We ran r2SCAN+rVV10 on the (0001) surface of Sc4Pd2Al in R-3m (7.3 Å film) (remark: doubtful: it includes the strain energy of another functional's geometry) and found that its specific surface energy is 1.14 J m-2.